Simulation summary

compound & space group & case & theory & partial charge on hydrogen from Bader analysis [e] & V$_{Bader}$(H) [Å3] \\
\hline
titanium silicide (Ti$_5$Si$_3$) & P6$_3$/mcm & H bound to the Si vacancy, nearest neighbors of H: 3 Ti & DFT-r2SCAN & -0.78 & 7.7 \\